DFT results

Within band alignment in G0W0 (on r²SCAN's bands), the Cs$_{5}$HI$_{4}$(121) surface (P4/m) (against: Si) (remark: about 0.6 eV more on a face of like energy; the crystal distorts in a learned potential) is found to have a CBO vs Si (G0W0, most stable face) of 4.45 eV.